DFT results

(10-10) AgK2Cs3Sb2 surface (R-3m, rhombohedral), 8.9 Å thick / r²SCAN / avg. NN distance rNN: 3.240 Å / geometric slab thickness excluding atomic radii: 13.68 Å / minimum nearest-neighbour distance: 2.648 Å
Zr2PdGa (P4/mmm), (110) surface, 4.3 Å film / r²SCAN / avg. NN distance rNN: 2.794 Å / geometric slab thickness excluding atomic radii: 2.255 Å / minimum nearest-neighbour distance: 2.751 Å
(100) MoMg3N4 surface (C2/m, monoclinic), 9.0 Å thick / HSE / avg. NN distance rNN: 1.942 Å / geometric slab thickness excluding atomic radii: 6.937 Å / minimum nearest-neighbour distance: 1.838 Å
BaWN3 (C2/m), (001) surface, 12.4 Å film / HSE / avg. NN distance rNN: 1.904 Å / geometric slab thickness excluding atomic radii: 10.85 Å / minimum nearest-neighbour distance: 1.365 Å
(001) Rh2Ta surface (Pnma, orthorhombic), 16.5 Å thick / r²SCAN / avg. NN distance rNN: 2.559 Å / geometric slab thickness excluding atomic radii: 14.63 Å / minimum nearest-neighbour distance: 2.425 Å
PtCa2P, thin film exposing the (010) face, ~9 Å thick, indexed on the ordered crystal's axes, outermost Ca replaced by Y / GGA-PBEsol / avg. NN distance rNN: 2.647 Å / vertical height h between the lowest and highest atoms: 6.075 Å / nearest-neighbor distance between a substituted site and the rest of the film: 2.679 Å
(110) Ni7Pt2Co2 surface (C2/m, monoclinic), 9.7 Å thick / r²SCAN / avg. NN distance rNN: 2.423 Å / geometric slab thickness excluding atomic radii: 9.251 Å / minimum nearest-neighbour distance: 2.338 Å
RhCo2Pt, (100) film, about 7 Å thick, with Ni for the outermost Co / GGA-PBEsol / avg. NN distance rNN: 2.517 Å / vertical height h between the lowest and highest atoms: 5.465 Å / nearest-neighbor distance between a substituted site and the rest of the film: 2.486 Å